Simulation summary

clean (010)-oriented NiSi surface (Pnma convention, b shorter than a and c), P atom (bonded to 3 H, and to Ni of the surface) of intact adsorbed PH3, coverage 0.89 per nm² / r2SCAN ΔSCF on r2SCAN+rVV10 geometries (remark: not checked against measurements; the thin slab distorts; the surface is metastable, as it has a lower form; at best metastable, as a reacted form is lower) / work-function-corrected P 2p3/2 binding energy shift vs. P with 3 bonded H neighbours in PH<sub>3</sub> vapour (Φ of the adsorbate-free surface added) -1.46 eV / initial-state component of the P 2p3/2 XPS chemical shift with respect to P coordinated by 3 H in gaseous PH<sub>3</sub>, after addition of the adsorbate-free substrate's work function 1.58 eV / core-hole screening part of ΔE<sub>B</sub>(P 2p3/2) relative to P coordinated by 3 H in PH<sub>3</sub>(g), with the adsorbate-free work function Φ added -3.04 eV
Ru(0001) surface with a monolayer of hydrogen adsorbed at fcc hollow sites, C atom (in CH3O; bonded to 3 H and O) of reacted HCHO (turned into CH3O (with H from the slab, on Ru)), coverage 0.99 per nm² / r2SCAN ΔSCF on r2SCAN+rVV10 geometries (remark: not checked against measurements; other products may be lower) / C 1s core-electron binding energy shift (ΔCEBE) relative to C attached to 2 H and O in an isolated HCHO molecule, once the adsorbate-free surface's work function is added -3.63 eV / initial-state part of the C 1s shift (relative to C bonded to 2 H and O in gaseous HCHO, after adding the adsorbate-free surface's work function) -0.47 eV / final-state (screening) part of the C 1s shift (relative to C bonded to 2 H and O in gaseous HCHO, after adding the adsorbate-free surface's work function) -3.16 eV
amorphous In-Ga-Zn oxide (In:Ga:Zn = 2:1:1), Zn atom (bonded to 5 O; 3.23 Å from the defect) at interstitial H (charge -1; as a hydroxyl; nearest metals Ga at 2.4 Å, Ga at 2.7 Å, In at 2.7 Å, Ga at 2.8 Å and Ga at 3.1 Å) / r2SCAN meta-GGA (remark: not checked against measurements; a learned potential made the glass; the structure isn't a minimum in HSE06; it may ionize in a larger cell; metals trap two of the electrons, and in HSE06 such forms are almost never as stable as charge +1; without the cell's charged background, about 0.2 eV higher per unit of positive charge; with the core hole its sign may differ) / Zn 1s BE shift (initial state only) vs. mean Zn BE of the defect-free film -0.34 eV / initial-state Zn 1s core-level binding energy shift relative to the same atom in the defect-free structure -0.46 eV
alpha-quartz SiO<sub>2</sub> [No. 154], interstitial Zr (Zr<sub>i</sub>) diffusion, path: the lowest for long-range travel along one line, charge +2 / HSE06 hybrid DFT (remark: the supercell may bias an open shell's anisotropy; not checked against measurements) / lowest eigenvalue of the saddle-point elastic dipole tensor relative to the orientation-averaged ground state (positive for lattice expansion) -2.4 eV / ΔP<sub>2</sub> (ΔP<sub>1</sub> ≤ ΔP<sub>2</sub> ≤ ΔP<sub>3</sub>), principal values of the saddle-point elastic dipole minus the orientation-averaged ground-state dipole, positive = expansive 2.0 eV / highest principal value of the activation elastic dipole tensor (saddle point minus orientation-averaged ground state, positive for expansion) 5.7 eV
orthorhombic Ni<sub>5</sub>Al<sub>3</sub> [No. 65], V<sub>Al</sub> defect, the 4j Al site, with the a axis shorter than b / r2SCAN + defect scattering theory (remark: not checked against measurements) / Tr(Δρ<sub>0</sub>)/(3c) (c → 0) 12.1 μΩ cm per at.% / specific residual resistivity along the a axis (dilute limit) 9.32 μΩ cm per at.% / dilute-limit defect resistivity per at.% for current along b 16.8 μΩ cm per at.% / c-axis residual resistivity per atomic percent in the dilute limit 10.1 μΩ cm per at.%
cubic Cu<sub>2</sub>O [No. 224], interstitial Sn (Sn<sub>i</sub>) diffusion, path: the lowest for long-range travel, charge +2 / r2SCAN meta-GGA (remark: a rival form or path lies close; not checked against measurements) / lowest eigenvalue of the saddle-point elastic dipole tensor relative to the orientation-averaged ground state (positive for lattice expansion) -10.6 eV / ΔP<sub>2</sub> (ΔP<sub>1</sub> ≤ ΔP<sub>2</sub> ≤ ΔP<sub>3</sub>), principal values of the saddle-point elastic dipole minus the orientation-averaged ground-state dipole, positive = expansive -9.6 eV / highest principal value of the activation elastic dipole tensor (saddle point minus orientation-averaged ground state, positive for expansion) -2.9 eV
a free-standing (001) film of 6 cation layers cut from polar orthorhombic (Pca21) ZrO2, polar axis c, 1×2 cell, with 2 × (OH⁻ added on the positive face and H⁺ added on the negative face), doped with 1 Si for Zr per 53 Å² cell, dopants in the middle layers / one-shot HSE06 on r2SCAN+rVV10 orbitals and geometries (remark: not checked against measurements; sensitive to the arrangement of H; the k-mesh can miss a band edge) / ionization energy at the positive polar face 7.71 eV / VBM depth below the vacuum level of the negative polar face 5.84 eV / depth of the conduction band minimum below the vacuum level of the positive polar face 3.27 eV / electron affinity E<sub>vac</sub> − E<sub>C</sub> on the side with negative bound polarization charge 1.40 eV / calculated band gap (counting any surface states) 4.44 eV
reaction Ti(N(CH3)2)(NH2)* → Ti(N(CH3)2)* + NH2* on N/Ti-terminated TiN(100) / optB88-vdW//rev-vdW-DF2 (remark: this method puts whole depositions too far uphill) / ΔE<sub>r</sub> (each adsorbed species calculated separately) 1.91 eV
otherwise H-terminated Si(001)-(2×1), reaction AsH2* + H* → AsH* + H2(g) (elimination from an adsorbed fragment; the group's H leaves with the other site's H, and its As atom bonds to that site) at the two atoms of one dimer (Si-AsH2 and Si-H), 2.36 nm² cell / r2SCAN+rVV10 (remark: not checked against measurements; a structure isn't fully relaxed) / ΔE‡ 2.49 eV / reverse barrier from the adsorbed products 1.62 eV
a-Al<sub>2</sub>O<sub>3</sub> with a surface OH coverage of 7.2 per nm², reaction Mo(C6H6)2 → Mo(C6H6)* + C6H6 at a full inhibitor layer of acetylacetone (enol) (bound by Hacac + OH* → C5H7O2* + H2O; 3.6 per nm²), less one molecule per cell,, 1.11 nm² cell / r2SCAN+rVV10 (remark: not checked against measurements; a structure isn't fully relaxed; one patch of a glass that a learned potential made; the slab has a lower form) / E(separated products) − E(separated reactants) 2.00 eV
formation of the SH⁻ fragment ion from gas-phase ZnH(SH)⁻ by neutral loss of ZnH / ωB97M-V//ωB97X-D3(BJ) (remark: not checked against measurements) / dissociation energy at 0 K 1.53 eV
tetragonal WSi<sub>2</sub> [No. 139], cleavage fracture on (103) planes, C11b structure, cut between atomic planes 2.00 Å apart, with W and Si outermost on both sides / r2SCAN meta-GGA (remark: not checked against measurements) / ideal work of separation to form two surfaces relaxed with (1×1) periodicity 5.16 J/m^2 / ideal work of separation W<sub>sep</sub> to create two unrelaxed surfaces 5.49 J/m^2 / peak tensile stress in unrelaxed cleavage 47.4 GPa / opening displacement at peak traction 0.52 angstrom / unrelaxed cleavage energy per broken bond 0.76 eV
cubic C [No. 227], in uniaxial strain normal to (100), lateral lattice held / GGA-PBEsol (remark: past the first instability in r2SCAN) / true tensile stress at 33% strain 219.9 GPa / true tensile stress at 36% strain 227.0 GPa / true tensile stress at 39% strain 228.0 GPa / true tensile stress at 42% strain 225.5 GPa / true tensile stress at 45% strain 218.7 GPa
wurtzite AlN, (N<sub>i</sub> + N<sub>i</sub>) complex, charge +2, atom: Al with 5 N at 1.79 to 2.32 Å and 2 Al at 2.60 to 2.61 Å, 1.8 Å from the defect / r2SCAN meta-GGA / ground-state Bader charge of Al 2.38 e / Δq<sub>Bader</sub>(Al) relative to the pristine bulk -0.02 e
stack of α-In2Se3 (fourfold side down), α-In2Se3 (fourfold side up) and α-In2Se3 (fourfold side down) (bottom to top) in AbBcA CbAaC BcCaB stacking, sites lettered from the bottom, anions in capitals / HSE06 on r2SCAN+rVV10 geometries (remark: not checked against measurements) / calculated band gap 1.20 eV
wurtzite GaN alloyed with Sc at 8.33% of the cation sites, (0001) film at -3% biaxial strain, one quasi-random Ga44Sc4N48 cell, single domain / DFT-LDA (remark: not checked against measurements) / elastic stiffness coefficient c11 (Voigt notation) 382 GPa / elastic stiffness coefficient c12 (Voigt notation) 181 GPa / elastic stiffness coefficient c13 (Voigt notation) 128 GPa / elastic stiffness coefficient c33 (Voigt notation) 429 GPa / elastic stiffness coefficient c44 (Voigt notation) 79 GPa